DFT results

monoclinic HfO2 (P21/c), Sc on Hf's site next to interstitial Cu, charge 0 by r²SCAN => atoms-in-molecules (AIM) charge of one oxygen atom 5.7 Å from the defect's center -1.35 e
diamond cubic Si, nearest-neighbor Ge_{Si}–S_{Si} pair, charge +1, spin 1/2, about C3v symmetry, nucleus: Ge with 3 Si at 2.36 Å, part of the defect and with the most spin by r2SCAN on HSE06 geometries (remark: the isotropic part lacks core polarization) => ⁷³Ge isotropic HF parameter a -44.0 MHz, uniaxial part (A∥ − A_iso)/2 of the Ge-73 hyperfine tensor -17.7 MHz
clean α-Al2O3(1-102), C atom (bonded to 3 H and Si; one of 3 alike) of intact adsorbed SiMe3Cl, 0.82 nm⁻² coverage by HSE06 ΔSCF on r2SCAN+rVV10 geometries (remark: not checked against measurements; at best metastable, as a reacted form is lower) => C 1s photoelectron line shift in binding energy, with C coordinated to 3 H and one Si in TMCS vapor set to zero -0.35 eV
interfacial N dangling bond backed by two Al and one Ga, with H added, in Si3N4 on the polar faces of Al0.25Ga0.75N, 1.0 Å deep in Al0.25Ga0.75N, interface 2, N-face (000-1) Al0.25Ga0.75N/Si3N4 by HISS (remark: one site in one model; a lower structure may be missing; not checked against measurements) => passivation energy ΔE_pass w.r.t. molecular H2 at EF − E_VBM = Eg/2 in Al0.25Ga0.75N (< 0 if exothermic) -2.20 eV
perovskite SrHfO3 with 1 W for Hf and 1 Sr vacancy in 8 formula units, lowest arrangement found, stress-free, space group P1, pseudocubic axes a ≤ b ≤ c by GGA-PBEsol (remark: not checked against measurements; the cell is polar, so this may be a frozen ferroelectric's response; includes local shifts around the defects) => point-charge polarization with formal ionic charges 5.9 μC cm⁻²
a-SiO2 (4.1 OH/nm²), adsorbed product of the step O-H* + O-TiBr3* → (O)2TiBr2* + HBr (earlier: TiBr4 binds at O-H and loses Br as HBr), 0.69 nm⁻² coverage by r2SCAN on r2SCAN+rVV10 geometries (remark: one small patch, and a learned potential made the glass; the surface is metastable, as it has a lower form; the product may have lower forms) => adsorbate-induced VL shift vs. the surface before adsorption 0.08 eV
NbB2 (No. 191), O at a vacancy trap on the Nb sublattice, O in 2-fold B coordination by r²SCAN (remark: the real crystal is probably full of vacancies, unlike this ideal one) => nearest O–B separation 1.44 angstrom, offset of the oxygen atom from the closest occupied boron site (perfect-crystal position) 1.37 angstrom, d(O–nearest vacant Nb site) 1.4 angstrom
IrO2 (No. 136), K solute, element-rich limits at μi = μi(pure element) or where a vacancy formation energy reaches zero, other compounds neglected by r²SCAN (remark: this method missed its lab check; this route is in doubt) => Ir-rich equilibrium activation enthalpy of diffusion via V_Ir, with its most stable site as the zero of energy 8.02 eV, equilibrium activation energy Q for diffusion via Ir vacancies in the O-rich limit, measured from its lowest-energy site 5.16 eV
uncovered (111) face of iridium, band of the skeletal bend at C bonded to three C and Pt (mixed with the skeletal bend at CH bonded to two C, Ir and Pt; Ir-C stretch of CH2 bonded to C and Ir; the 2nd highest in wavenumber of 3 such; one mode per cell) at the reacting site after the step Pt(MeCp)Me3 → C9H15Pt* + H* (Pt(MeCp)Me3 dissociates at a C-H bond of the ring's methyl), A_cell = 1.0 nm² by GGA-PBEsol (remark: such values missed their lab check in r2SCAN+rVV10; the product may have lower forms) => harmonic vibrational frequency 568 1/cm
HfZrO4 (No. 7), nearest-neighbor W_{Hf}–O_{i} pair, polar orthorhombic phase, Hf and Zr in alternate (001) planes, charge +1, spin 1/2, about C1 symmetry, nucleus: O with 1 Hf at 1.97 Å and 2 Zr at 2.01 to 2.08 Å, 2.48 Å from the atom with the most spin by DD-PBE0 on HSE06 geometries (remark: this charge is never the stable one) => ¹⁷O A_iso -2.77 MHz, ¹⁷O anisotropic hfi parameter (A∥ − a)/2 -2.49 MHz, ¹⁷O quadrupolar coupling constant CQ 1.07 MHz, spin density integrated over the atom's Voronoi cell 0.012 electrons
amorphous In-Ga-Zn oxide (In:Ga:Zn = 2:3:1), O atom (bonded to 2 Ga and 1 Zn; 3.57 Å from the defect) at interstitial H (charge +1; as a hydroxyl; nearest metals Zn at 2.3 Å, Zn at 2.4 Å, Ga at 2.4 Å, Ga at 2.5 Å and In at 3.0 Å) by r²SCAN (remark: such values missed their lab check; a learned potential made the glass; the sign means little, as η is near 1) => ¹⁷O quadrupole coupling constant (C_Q) -3.62 MHz, electric field gradient asymmetry parameter 0.94
CH3CCH2N(CH3)CH3* → N(CH3)2* + CH3CCH2* on Al-terminated NiAl(100) by RPBE//rev-vdW-DF2 (remark: not checked against measurements) => ΔE_rxn (species adsorbed separately) -0.83 eV